First-principles data

compound  symmetry  case  theory  volume [Å³ per atom]
Mg3Zn2O5  C2/m  -1.5% axial strain in the [001] direction  DFT (PBEsol)  9